Calculated properties

Sr2ZrHfO6 [P4/mmm, tetragonal], at p = 4 GPa by HSE06@PBE -> calculated energy band gap 5.4 eV
wurtzite CdS [P63mc, hexagonal] by HSE06@PBE -> calculated energy band gap 2.1 eV [experiment: band gap 2.4 eV (bulk)]
ordered CdSe0.5Te0.5 [P3m1, trigonal] by HSEsol -> calculated energy band gap 1.0 eV
Ge3Si3N8 [R3] by PW91 -> calculated energy band gap 2.8 eV